Simulation summary

AlSnZn (space group P4/nmm) was studied in r2SCAN, where its colour CIELAB (L*) equals 94, its colour CIELAB (a*) equals 0.00, its colour CIELAB (b*) equals 0.00 and its colour CIELAB (C*) equals 0.00.